First-principles data

At the r2SCAN-D4//PBE0-D3(BJ) level, the gas-phase reaction CH2Br2 → CHBr2 + H shows a BDE at 298 K of 383.8 kJ mol⁻¹.
According to ωB97M(2)//PBE0-D3(BJ), the gas-phase reaction Nb(nPr)F4 → NbF4 + nPr (remark: not checked against measurements) has a BDE at 298 K of 224.9 kJ mol⁻¹.
At the PBE0-D3(BJ) level, the gas-phase reaction Hf(CF3)(OMe)3 → Hf(OMe)3 + CF3 (remark: not checked against measurements) shows a BDE at 298 K of 313.6 kJ mol⁻¹ and a molar reaction entropy Δ_rS_m at 298 K and 1 bar of 210 J/(mol K).
According to r2SCAN-D4//PBE0-D3(BJ), the gas-phase reaction Sc(iBu)Cl2 → ScCl2 + iBu (remark: not checked against measurements) has a BDE at 298 K of 274.2 kJ mol⁻¹.
At the ωB97M-V//PBE0-D3(BJ) level, the gas-phase reaction SnCl2(OiPr)2 → SnCl2(OiPr) + OiPr (remark: not checked against measurements) shows a BDE at 298 K of 310.8 kJ mol⁻¹, a reaction Gibbs free energy at 298 K and 1 bar of 249 kJ mol⁻¹, a reaction Gibbs free energy at 500 K and 1 bar of 204 kJ mol⁻¹ and a reaction Gibbs free energy at 700 K and 1 bar of 160 kJ mol⁻¹.
At the ωB97M-V//PBE0-D3(BJ) level, the gas-phase reaction Ti(C5Me5)(OMe)3 → Ti(OMe)3 + C5Me5 (remark: not checked against measurements; unsure, as CCSD(T) disagrees) shows a BDE at 298 K of 279.2 kJ mol⁻¹, a reaction Gibbs free energy at 298 K and 1 bar of 199 kJ mol⁻¹, a reaction Gibbs free energy at 500 K and 1 bar of 145 kJ mol⁻¹ and a reaction Gibbs free energy at 700 K and 1 bar of 93 kJ mol⁻¹.
According to PBE0-D3(BJ), the gas-phase reaction SbH2Me → SbH2 + Me has a BDE at 298 K of 235.1 kJ mol⁻¹ and a molar reaction entropy Δ_rS_m at 298 K and 1 bar of 145 J/(mol K).
At the ωB97M(2)//PBE0-D3(BJ) level, the gas-phase reaction CuBr2 → CuBr + Br shows a BDE at 298 K of 197.0 kJ mol⁻¹.
According to ωB97M(2)//PBE0-D3(BJ), the gas-phase reaction W(OMe)6 → W(OMe)5 + OMe (remark: not checked against measurements) has a BDE at 298 K of 329.5 kJ mol⁻¹.
According to ωB97M(2)//PBE0-D3(BJ), the gas-phase reaction TiCp2(OH)2 → TiCp2(OH) + OH (remark: not checked against measurements) has a BDE at 298 K of 338.2 kJ mol⁻¹.
At the PBE0-D3(BJ) level, the gas-phase reaction Al(EtCp)3 → Al(EtCp)2 + EtCp (remark: not checked against measurements) shows a BDE at 298 K of 262.6 kJ mol⁻¹ and a molar reaction entropy Δ_rS_m at 298 K and 1 bar of 210 J/(mol K).
At the PBE0-D3(BJ) level, the gas-phase reaction InCl2Br → InClBr + Cl (remark: not checked against measurements) shows a BDE at 298 K of 350.3 kJ mol⁻¹ and a molar reaction entropy Δ_rS_m at 298 K and 1 bar of 138 J/(mol K).